According to r2SCAN on HSE06 geometries, rhenium replacing silicon in 4H-SiC (4H polytype, charge +1, spin 1, on the quasi-cubic site of Si, about C3v symmetry, nucleus: C with 3 Si at 1.90 to 1.91 Å and 1 Re at 1.99 Å, 1.99 Å from the atom with the most spin) (remark: in a test radical the isotropic part was over 25% off the all-electron value) has a ¹³C isotropic hyperfine parameter a_iso of -9.86 MHz and a b(¹³C) (where A∥ = a + 2b) of -0.95 MHz.
At the HSE06 hybrid DFT level, a carbon interstitial paired with magnesium at a substitutional site in C (space group Fd-3m) (charge -1, spin 1/2, about Cs symmetry, nucleus: C with 4 C at 1.38 to 1.55 Å, 1.38 Å from the atom with the most spin) shows a ¹³C isotropic hyperfine parameter a_iso of -25.5 MHz, a b(¹³C) (where A∥ = a + 2b) of -1.73 MHz, a spin density integrated over the atom's Voronoi cell of 0.001 electrons, a Ns↑ − Ns↓ in the atom's PAW sphere of -0.004 electrons and a spin-up minus spin-down p occupation in the atom's PAW sphere of -0.016 electrons.